{"formula": "NbWMo", "sg": "Fmm2", "xc": "r²SCAN", "states at the Fermi level [per eV per atom]": 0.48}
{"formula": "orthorhombic TaVCr", "sg": "Imma", "xc": "r²SCAN", "states at the Fermi level [per eV per atom]": 0.44}
{"formula": "tetragonal Zr₂SnSb₂", "sg": "P4/mbm", "xc": "r²SCAN", "states at the Fermi level [per eV per atom]": 0.50}
{"formula": "monoclinic La₃Pt₄Ga₂", "sg": "C2/m", "xc": "r²SCAN", "states at the Fermi level [per eV per atom]": 0.58}
{"formula": "tetragonal YScRuRh", "sg": "P4mm", "xc": "r²SCAN", "states at the Fermi level [per eV per atom]": 0.48}
{"formula": "orthorhombic ScPd₃Au₄", "sg": "Immm", "xc": "r²SCAN", "states at the Fermi level [per eV per atom]": 0.40}
{"formula": "cubic WMn₅", "sg": "F4̄3m", "xc": "r²SCAN", "states at the Fermi level [per eV per atom]": 0.69}
{"formula": "MgRuIrO6", "sg": "P-31c", "xc": "r²SCAN", "states at the Fermi level [per eV per atom]": 0.41}
{"formula": "tetragonal Hf₃Al₂", "sg": "P4₂/mnm", "xc": "r²SCAN", "states at the Fermi level [per eV per atom]": 0.92}
{"formula": "Ti3InAl2", "sg": "P4/mmm", "xc": "r²SCAN", "states at the Fermi level [per eV per atom]": 0.72}
{"formula": "hexagonal Cu₆GeTaS₈", "sg": "P6₃mc", "xc": "r²SCAN", "states at the Fermi level [per eV per atom]": 0.42}
{"formula": "monoclinic Rb₂LaPaS₄", "sg": "P2/m", "xc": "r2SCAN+rVV10", "states at the Fermi level [per eV per atom]": 0.41}
{"formula": "Bi2SbTe3", "sg": "P-3m1", "xc": "r2SCAN+rVV10", "states at the Fermi level [per eV per atom]": 0.016}
{"formula": "monoclinic Mg₄Pd₂Ga₃", "sg": "C2/m", "xc": "r²SCAN", "states at the Fermi level [per eV per atom]": 0.26}
{"formula": "SrZn3", "sg": "Pmmn", "xc": "r²SCAN", "states at the Fermi level [per eV per atom]": 0.40}
{"formula": "tetragonal MnFe₂Rh₉", "sg": "P4/mmm", "xc": "r²SCAN", "states at the Fermi level [per eV per atom]": 0.91}